First-principles data

When rhombohedral AgCl$_{6}$CuNaSc (space group #146) is calculated with HSEsol+SOC (remark: doubtful: the cell and its end members may not have kept one structure), the mixing enthalpy with respect to R3 NaScAg$_{2}$Cl$_{6}$ and R3 NaScCu$_{2}$Cl$_{6}$ is 6.212 meV/atom.